crystal	space group	functional	remark	alloy formation enthalpy from the Fm-3m parent compounds SrCl2 and CaCl2 [meV atom⁻¹]
strontium calcium chloride (Sr3CaCl8)	Pm-3m	PBEsol+D3	doubtful: it includes the strain energy of another functional's geometry	5.206